DFT results

## K4Na4SOSe2 [No. 107]
LDA results
remark: doubtful: it includes the strain energy of another functional's geometry
E_mix (ref. K2Na2SSe and K2Na2OSe, both P4mm): 4.219 meV atom⁻¹